DFT results

| formula | space group | case | functional | remark | conduction-band effective mass [m0] |
|---|---|---|---|---|---|
| tetragonal Ag₂TaNbO₆ | P4/m, No. 83 | - | DFT (PBEsol) | - | 0.37 |
| Pb2ZrHfO6 | R3m | +0.8% uniaxial strain along [0001] | DFT (PBE) | - | 0.37 |
| SrH4O3 | Pmc21 | -0.8% biaxial strain in the (100) plane | PBE+D3(BJ) | - | 0.48 |
| La2ScAlO6 | C2/m | +1.5% biaxial strain in the (100) plane | DFT (r2SCAN) | - | 0.91 |
| monoclinic Sn₄S₂SeTe | Pm, No. 6 | - | DFT-LDA | - | 0.23 |
| monoclinic SnPtS₄ | P2/m, No. 10 | - | PBE+D3(BJ) | - | 0.54 |
| orthorhombic yttrium monoaluminate | Imma, No. 74 | -1% biaxial strain in the (001) plane | DFT (PBE) | - | 0.80 |
| α-lithium aluminium oxide | - | -0.75% biaxial strain in the (0001) plane | PBEsol+D3(BJ) | - | 0.53 |
| rhombohedral HfGeSi₄N₈ | R3m, No. 160 | -1% biaxial strain in the (10-10) plane | optB88-vdW | - | 0.36 |
| monoclinic Hg₆Si₂O₇ | C2/m, No. 12 | -1% uniaxial strain along [010] | DFT (PBE) | - | 0.60 |
| monoclinic ordered Ge₀.₅Si₀.₅O₂ | Cc, No. 9 | +2% biaxial strain in the (100) plane | BLYP | - | 0.54 |
| orthorhombic ordered GeS₀.₅Se₀.₅ | Pmn2₁, No. 31 | - | rVV10 | doubtful | 0.33 |